{"compound": "the gas-phase dissociation GaH(OtBu) → Ga(OtBu) + H", "method": "ωB97M-V//ωB97X-D3(BJ)", "remark": "not checked against measurements", "bond dissociation energy at 0 K [eV]": 1.00}
{"compound": "gallium at the Σ5 (310)[001] symmetric tilt grain boundary in fcc copper", "system": "A = 0.81 nm² per solute", "method": "r²SCAN", "remark": "only its sign was checked against measurements", "Rice-Wang change in the work of separation per solute atom (negative if embrittling) (solute left where the cleavage finds it) [eV]": -0.27, "change in the work of separation per area (solute left where the cleavage finds it) [J/m²]": -0.05}
{"compound": "the gas-phase dissociation SiH2ClI⁺ → SiHClI⁺ + H", "method": "ωB97M-V//ωB97X-D3(BJ)", "remark": "not checked against measurements", "dissociation energy at 0 K [eV]": 1.64}
{"compound": "gaseous InMe(SH)", "system": "name: methyl(sulfanyl)indium", "method": "ωB97X-D3(BJ)", "In-C distance [Å]": 2.180, "In-S distance [Å]": 2.410, "C-In-S angle [degrees]": 115}
{"compound": "otherwise H-covered Si(001) with a (2×1) reconstruction", "system": "reaction SiH3Cl(g) → SiH3* + Cl* (dissociative adsorption) at the two atoms of one dimer (bare Si and bare Si), in-plane supercell area 2.36 nm²", "method": "rev-vdW-DF2//r²SCAN+rVV10", "remark": "r2SCAN+rVV10 missed its lab check on barriers", "activation barrier (from the adsorbed state) [eV]": 0.21, "transition-state energy (relative to the separated reactants) [eV]": -0.24, "reverse barrier [eV]": 2.06, "overall barrier (largest rise from any state to a later one) [eV]": 0.21}
{"compound": "isolated neutral Cu–Mo atom pair", "system": "most stable electronic state found within the spin-unrestricted approach", "method": "scalar-relativistic Hartree-Fock", "remark": "unlike r2SCAN's", "net number of unpaired spins (1.3 Å apart)": 5}
{"compound": "indium gallium zinc oxide (InGaZnO₄)", "space_group": "P2/m", "system": "N_O-Si_Ga, Ga and Zn ordered in rows, charge 0, C1 symmetry, local vibrational mode: the 2nd highest of 4, mainly a stretch of O-Si", "method": "r²SCAN", "remark": "its lab check passed, but had no case like this", "harmonic wavenumber [cm-1]": 831, "harmonic wavenumber (³⁰Si in place of ²⁸Si at the defect's Si) [cm-1]": 822, "harmonic wavenumber (¹⁵N in place of ¹⁴N at the defect's N) [cm-1]": 830, "harmonic wavenumber (¹⁸O in place of ¹⁶O at an O 1.66 Å from the defect's Si) [cm-1]": 809}
{"compound": "t-phase Hf₀.₅Zr₀.₅O₂ (P42/nmc) with 18.8% Sb (cation-site basis) and 4.69% compensating O vacancies (O-site basis)", "system": "zero external stress, random alloy modelled by one Hf₁₃Zr₁₃Sb₆O₆₁ SQS", "method": "HSE06 on r²SCAN+rVV10 geometries", "remark": "not checked against measurements; the tetragonal cell is distorted, and is tetragonal only on average", "theoretical band gap (counting any defect levels) [eV]": 3.82}